With r²SCAN on rescaled PBEsol geometries, we obtain for a free-standing 1.74 nm diameter [110] nanowire of CoAl [Pm-3m] (84 atoms per repeat, as Al42Co42) (remark: not checked against measurements) an energy per atom relative to the bulk crystal at 0 K of 0.443 eV per atom and an excess energy per unit nominal surface area at 0 K of 2.74 J m-2.

Calculations on a free-standing 1.01 nm diameter [100] nanowire of TaC [Fm-3m] (32 atoms per repeat, as Ta16C16) with RPBE on rescaled r²SCAN geometries (remark: not checked against measurements) yield an energy per atom relative to the bulk crystal at 0 K of 0.497 eV per atom and an excess energy per unit nominal surface area at 0 K of 1.78 J m-2.

Calculations on a free-standing (10-10) slab, 2.99 nm thick, of Al3Pt2 [P-3m1] (25 atomic layers, both faces Al-terminated) with PBEsol on rescaled r²SCAN geometries (remark: not checked against measurements) yield a formation energy per atom relative to the bulk compound at 0 K (chemical potential of excess atoms taken from aluminum metal) of 0.094 eV per atom and a surface energy per nominal area at 0 K (excess atoms referenced to Al metal) of 1.42 J m-2.

Calculations on a free-standing 0.2 nm thick (112) film of Pt2Si [I4/mmm] (1 atomic layer) with r²SCAN (remark: not checked against measurements) yield an energy per atom relative to the bulk crystal at 0 K of 1.620 eV per atom and an excess energy per unit nominal surface area at 0 K of 1.71 J m-2.

Calculations on a free-standing (110) slab, 1.46 nm thick, of OsSi [Pm-3m] (7 atomic layers) with RPBE on rescaled r²SCAN geometries (remark: not checked against measurements) yield an energy per atom relative to the bulk crystal at 0 K of 0.177 eV per atom and an excess energy per unit nominal surface area at 0 K of 1.60 J m-2.

Calculations on a free-standing (112) slab, 1.17 nm thick, of Al3Hf [I4/mmm] (D022 structure, 5 atomic layers) with r²SCAN (remark: not checked against measurements) yield an energy per atom relative to the bulk crystal at 0 K of 0.296 eV per atom and an excess energy per unit nominal surface area at 0 K of 1.64 J m-2.

Calculations on a free-standing (100) slab, 1.18 nm thick, of AlMo3 [Pm-3n] (9 atomic layers, both faces Al/Mo-terminated) with PBEsol on rescaled r²SCAN geometries (remark: not checked against measurements) yield a formation energy per atom relative to the bulk compound at 0 K (chemical potential of excess atoms taken from aluminum metal) of 0.450 eV per atom and a surface energy per nominal area at 0 K (excess atoms referenced to Al metal) of 2.83 J m-2.

With RPBE on rescaled r²SCAN geometries, we obtain for a free-standing 0.64 nm thick (111) film of Nb3Al [Pm-3n] (9 atomic layers, both faces Al-terminated) (remark: not checked against measurements) a formation energy per atom relative to the bulk compound at 0 K (chemical potential of excess atoms taken from aluminum metal) of 0.601 eV per atom and a surface energy per nominal area at 0 K (excess atoms referenced to Al metal) of 1.72 J m-2.